| crystal | system | functional | remark | result |
|---|---|---|---|---|
| amorphous InGaZnO4 of low density (5.24 g/cm³) | O atom (bonded to 1 In, 1 Ga and 1 Zn; 3.28 Å from the defect) at an O vacancy holding one H (charge -1; as H on metal; the missing O was bonded to 1 In, 1 Ga and 1 Zn; nearest metals Zn at 1.5 Å, Ga at 1.9 Å, In at 2.2 Å, Zn at 2.7 Å and In at 3.1 Å) | r²SCAN | such values missed their lab check; a learned potential made the glass; metals trap two of the electrons, and in HSE06 such forms are almost never as stable as charge +1 | ¹⁷O QCC (C_Q) 4.93 MHz; EFG asymmetry parameter η 0.55 |
| α-quartz silica | Bi at the Si position, M_tot = 1 μ_B at q = 0, M_tot = 0 μ_B at q = -1 | HSE | one vibration describes it poorly; such values missed their lab check | Huang–Rhys factor in charge state 0, starting from the geometry of charge state -1 46; effective mode energy in charge state 0, one-dimensional 0/-1 configuration coordinate 25 meV; Huang–Rhys factor in charge state -1, starting from the geometry of charge state 0 36; effective mode energy in charge state -1, one-dimensional 0/-1 configuration coordinate 28 meV; emission linewidth at 0 K for hole capture by the -1 charge state 0.50 eV |